Computed values

Ba3NTe [P63/mmc], (10-10) surface by r2SCAN meta-GGA → work function Φ 2.32 eV
NaCl-type lanthanum monoxide(1 0 0) slab by r2SCAN meta-GGA → work function Φ 2.47 eV
Ta2MnCo3 [R-3m], (20-25) surface by r2SCAN meta-GGA → work function Φ 4.07 eV
YCuSb(10-12) slab [P6₃/mmc, #194] by r2SCAN meta-GGA → work function Φ 3.69 eV